Computed values

At the r2SCAN+rVV10 level, a trigonal BaMg2P2(0001)/cubic Ba2MgWO6(111) junction shows a separation work of 1.31 J/m^2, a shortest interatomic distance across the interface of 2.13 Å and an interface dipole potential step ΔV of 2.75 eV. According to r2SCAN+rVV10, a cubic TaN(100)/cubic ZrRh3(100) junction has a separation work of 3.83 J/m^2, a shortest interatomic distance across the interface of 2.31 Å and a contact potential difference V_CPD of -1.68 eV. At the r2SCAN+rVV10 level, Sr(111) on VB(101) (CrB structure) shows an ideal work of separation (W_sep) of 2.10 J/m^2, an interfacial work of adhesion (bounded above by 2γ of the metal) of 0.86 J/m^2, an equilibrium contact angle of 0 ° and an interface spacing of 2.26 Å. At the r2SCAN+rVV10 level, an orthorhombic VB(001)/orthorhombic TiP2S6(100) junction (remark: this method failed a lab check: work of separation) shows a separation work of 2.15 J/m^2. According to r2SCAN+rVV10, an orthorhombic SrCO3(101)/cubic Lu2O3(100) junction has a separation work of 1.43 J/m^2, a shortest interatomic distance across the interface of 2.22 Å and an interface dipole potential step ΔV of -0.01 eV. At the r2SCAN+rVV10 level, a rhombohedral NiS(11-20)/tetragonal SnO(001) junction (remark: this method failed a lab check: work of separation) shows a separation work of 0.40 J/m^2. At the r2SCAN+rVV10 level, Os(0001) on top of α-MoB-structured MoB(110) shows an ideal work of separation (W_sep) of 4.59 J/m^2, an interfacial work of adhesion (bounded above by 2γ of the metal) of 4.59 J/m^2, an equilibrium contact angle of 75 ° and an interface spacing of 1.74 Å. At the r2SCAN+rVV10 level, Al(001) on top of orthorhombic perovskite-structured LaScO3(100) (remark: this method failed its lab check) shows an ideal work of separation (W_sep) of 1.41 J/m^2, an interfacial work of adhesion (bounded above by 2γ of the metal) of 1.41 J/m^2 and an equilibrium contact angle of 80 °. At the r2SCAN+rVV10 level, CuPd(110) on top of ζ-Fe2N-structured W2C(101) shows an ideal work of separation (W_sep) of 3.67 J/m^2, an interfacial work of adhesion (bounded above by 2γ of the metal) of 3.67 J/m^2, an equilibrium contact angle of 28 ° and an interface spacing of 1.80 Å. According to r2SCAN+rVV10, a cubic PbSe(100)/rhombohedral AlF3(01-12) junction has a separation work of 0.22 J/m^2, a shortest interatomic distance across the interface of 2.84 Å and an interface dipole potential step ΔV of -0.06 eV. At the r2SCAN+rVV10 level, Zn(0001) on top of ζ-Fe2N-structured Mo2C(111) shows an ideal work of separation (W_sep) of 2.53 J/m^2, an interfacial work of adhesion (bounded above by 2γ of the metal) of 1.15 J/m^2, an equilibrium contact angle of 0 ° and an interface spacing of 1.49 Å. At the r2SCAN+rVV10 level, Pm-3m Ca3PN(110) on Aea2 Si2CN4(100) shows a separation work of 2.13 J/m^2, a shortest interatomic distance across the interface of 1.68 Å and an interface dipole potential step ΔV of -2.34 eV. At the r2SCAN+rVV10 level, a cubic CsBr(110)/hexagonal MoTe2(0001) junction shows a separation work of 0.24 J/m^2, a shortest interatomic distance across the interface of 3.76 Å and an interface dipole potential step ΔV of -0.35 eV. At the r2SCAN+rVV10 level, a TiSi2(001) (Cmcm)/cubic Ag2O(110) junction (remark: this method failed a lab check: work of separation) shows a separation work of 3.63 J/m^2. According to r2SCAN+rVV10, a tetragonal CuAlS2(101)/cubic antiperovskite Ca3PN(110) junction has a separation work of 1.24 J/m^2, a shortest interatomic distance across the interface of 1.85 Å and an interface dipole potential step ΔV of 1.72 eV. At the r2SCAN+rVV10 level, P6/mmm ScB2(11-20) on Pmc21 AlGaN2(100) [wurtzite (11-20)] (remark: this method failed a lab check: work of separation) shows a separation work of 2.93 J/m^2.